At the rVV10 level, C6H14P4O4Te2 (space group P-1) ((001) biaxial strain, ε = +2.4%) shows a hole effective mass (harmonic mean over directions) of 2.493 m₀, an E_strained − E_unstrained of 0.948 meV per atom and an average in-plane stress (σ_xx + σ_yy)/2 (tensile > 0) of 0.447 GPa.
At the PBEsol+D3(BJ) level, AlGaPAs (space group P3m1) ((0001) biaxial strain, ε = +1.5%) shows a hole effective mass (harmonic mean over directions) of 0.212 m₀, an E_strained − E_unstrained of 5.190 meV per atom and an average in-plane stress (σ_xx + σ_yy)/2 (tensile > 0) of 2.638 GPa.
At the r²SCAN level, CuRbCs4O2Se (space group P4/mmm) (remark: doubtful) shows a hole effective mass (harmonic mean over directions) of 2.297 m₀.
At the r2SCAN+D3(BJ) level, C10H10F6ClN2P (space group C2/m) (+1.5% shear strain between [100] and [010]) (remark: doubtful) shows a hole effective mass (harmonic mean over directions) of 6.557 m₀.
At the r²SCAN level, Lu5InN6 (space group C2/m) shows a hole effective mass (harmonic mean over directions) of 0.406 m₀.
At the GGA-PBEsol level, MgPbSSe (space group Cm) shows a hole effective mass (harmonic mean over directions) of 0.337 m₀.
At the GGA-PBEsol level, Ga2AlIn2P4As (space group Cm) (+2.4% uniaxial deformation along [100], cell otherwise fixed) shows a hole effective mass (harmonic mean over directions) of 0.169 m₀, an E_strained − E_unstrained of 5.363 meV per atom and a uniaxial normal stress (compression negative) of 3.200 GPa.
At the SOGGA11 level, Al6TeO12 (space group R-3) (remark: doubtful) shows a hole effective mass (harmonic mean over directions) of 1.206 m₀.
At the WC level, magnesium metastannate (MgSnO3) (space group Cmcm) shows a hole effective mass (harmonic mean over directions) of 1.845 m₀.
At the SCAN+rVV10 level, Ca4SbSe2Cl (space group I4/mmm) (remark: doubtful) shows a hole effective mass (harmonic mean over directions) of 0.462 m₀.
At the rev-vdW-DF2 level, arsenic trisulfide (As2S3) (space group P-1) shows a hole effective mass (harmonic mean over directions) of 1.251 m₀.
At the r2SCAN+D3(BJ) level, C4H6I2N2Zn (space group Cmcm) (under an applied pressure of 8 GPa) (remark: doubtful) shows a hole effective mass (harmonic mean over directions) of 0.609 m₀.
At the HSE06+D3(BJ) level, C10H10F6IN2P (space group C2/m) ((100) biaxial strain, ε = -1.5%) (remark: doubtful) shows a hole effective mass (harmonic mean over directions) of 1.641 m₀.
According to GGA-PBEsol, SnCa4Te5 (space group I4/mmm) (under an applied pressure of 4.5 GPa) has a hole effective mass (harmonic mean over directions) of 0.069 m₀.
At the TASK level, magnesium germanium arsenide (MgGeAs2) (space group I-42d) ((100) biaxial strain, ε = -1.2%) shows a hole effective mass (harmonic mean over directions) of 0.263 m₀.
At the r²SCAN level, K2Sb2SSe3 (space group P1) (at 6 GPa) shows a hole effective mass (harmonic mean over directions) of 0.578 m₀.